DFT results

Au(111) with 0.9 F per nm² on its terrace, etch step *AuF2 + *F → AuF3(g) (the Au is an adatom, and takes F from the terrace), 1.16 nm² cell by r2SCAN+rVV10 -> Bader charge on the reacting F atom in the transition state -0.62 e